Calculations on gaseous TiCpF3 with PBE0-D3(BJ) yield a shortest Ti-C distance (centre to ligand) of 2.357 Å, a longest Ti-C distance (centre to ligand) of 2.365 Å, a Ti-F distance (centre to ligand) of 1.769 Å, an intrinsic atomic orbital charge on the central Ti of 1.65 e and a Bader charge on the central Ti of 2.29 e.

With optB88-vdW//rev-vdW-DF2, we obtain for the reaction CCHCHCHC* → CCHCHCC* + H* on Ir(211) (remark: not checked against measurements) a reaction energy (each species adsorbed separately) of 0.10 eV.

With r2SCAN+rVV10, we obtain for Y/Cl co-substituted rutile TiO2 (1 Ti-site Y and 1 O-site Cl per 8 f.u.) (lowest-energy configuration found, relaxed to zero stress, space group Cm) (remark: not checked against measurements; its symmetry isn't settled) a mean bond length of Ti of 1.922 Å, a shortest bond of Ti of 1.760 Å, an effective coordination number of Ti of 5.1, a largest displacement of Ti from its ideal site of 0.44 Å, a mean bond length of Y of 2.249 Å and a shortest bond of Y of 2.228 Å.

Calculations on Au single atom on defective free-standing 1H-MoTe2 monolayer with one missing Mo atom with rev-vdW-DF2 on r2SCAN+rVV10 geometries (remark: not checked against measurements; leaving the opening costs more) yield a barrier to pass through the sheet from its deepest site of 2.04 eV.